Simulation summary

HSE06 with spin–orbit coupling gives Cu₂HgSnTe₃Se (space group Cm) a maximum hole effective mass over all directions of 0.66 m₀, an effective hole mass for density of states calculations of 0.33 m₀ and a valence band effective density of states Nv at 300 K of 4.7e+18 cm^-3.
HSE06 with spin–orbit coupling predicts that Rh2WO6 (space group P42/mnm) has a maximum hole effective mass over all directions of 2.7 m₀, an effective hole mass for density of states calculations of 5.5 m₀ and a valence band effective density of states Nv at 300 K of 3.3e+20 cm^-3.
HSE06 with spin–orbit coupling predicts that tetragonal palladium monoxide has a maximum hole effective mass over all directions of 2.0 m₀, an effective hole mass for density of states calculations of 0.85 m₀ and a valence band effective density of states Nv at 300 K of 2e+19 cm^-3.
HSE06 with spin–orbit coupling predicts that α-copper indium selenide has a maximum hole effective mass over all directions of 0.76 m₀, an effective hole mass for density of states calculations of 0.84 m₀ and a valence band effective density of states Nv at 300 K of 1.9e+19 cm^-3. In the lab, CuInSe2 (I-42d) shows a hole mass of 0.72 m_e (chalcopyrite, Burstein-Moss shift).
HSE06 gives the magnesium iridium oxide MgIrO₄ (space group P2₁/c) a maximum hole effective mass over all directions of 8.8 m₀, an effective hole mass for density of states calculations of 3.2 m₀ and a valence band effective density of states Nv at 300 K of 1.5e+20 cm^-3.
HSE06 with spin–orbit coupling gives the magnesium mercury selenide MgHg₄Se₅ (space group I-4m2) a maximum hole effective mass over all directions of 1.3 m₀, an effective hole mass for density of states calculations of 0.64 m₀ and a valence band effective density of states Nv at 300 K of 1.3e+19 cm^-3.
HSE06 with spin–orbit coupling predicts that Hg₃SeS₂ (space group Cc) has a maximum hole effective mass over all directions of 0.91 m₀, an effective hole mass for density of states calculations of 1.2 m₀ and a valence band effective density of states Nv at 300 K of 3.2e+19 cm^-3.
HSE06 with spin–orbit coupling predicts that HgCdTeSe (space group R3m) has a maximum hole effective mass over all directions of 1.5 m₀, an effective hole mass for density of states calculations of 0.25 m₀ and a valence band effective density of states Nv at 300 K of 3.2e+18 cm^-3.
HSE06 gives the silver chromium telluride AgCrTe₂ (space group R3m) a maximum hole effective mass over all directions of 1.1 m₀, an effective hole mass for density of states calculations of 0.81 m₀ and a valence band effective density of states Nv at 300 K of 1.8e+19 cm^-3.
HSE06 gives trirutile copper(II) tantalate a maximum hole effective mass over all directions of 2.2 m₀, an effective hole mass for density of states calculations of 2.8 m₀ and a valence band effective density of states Nv at 300 K of 1.2e+20 cm^-3.
HSE06 with spin–orbit coupling gives chalcopyrite cadmium tin diarsenide a maximum hole effective mass over all directions of 0.42 m₀, an effective hole mass for density of states calculations of 0.28 m₀ and a valence band effective density of states Nv at 300 K of 3.7e+18 cm^-3. In the lab, it shows a hole mass of 0.027 m_e (density-of-states, second valence band, transport).
HSE06 gives the niobium vanadium sulfide Nb₃VS₆ (space group P6₃22) a maximum hole effective mass over all directions of 0.17 m₀, an effective hole mass for density of states calculations of 0.12 m₀ and a valence band effective density of states Nv at 300 K of 1.1e+18 cm^-3.